Computed values

crystal & space group & case & method & energy of formation [eV] \\
\hline
ScAsSe & I4/mmm, tetragonal & neutral carbon interstitial (C_i), 30-atom cell, from the pure elements & PET-OMat-S (machine-learned potential) & 3.78 \\
Ge5Si & R32 & neutral Si interstitial, 48-atom cell, Ge-rich & r2SCAN meta-GGA & 3.88 \\
Sr2Ag4ZnAl3 & P-4m2, tetragonal & neutral missing aluminum atom (VAl) (5-fold site), 40-atom cell, from the pure elements & r2SCAN meta-GGA & 0.68 \\
Ti2WCu & P4/mmm, tetragonal & neutral tungsten antisite on the titanium site (WTi), 32-atom cell, from the pure elements & r2SCAN meta-GGA & 0.50 \\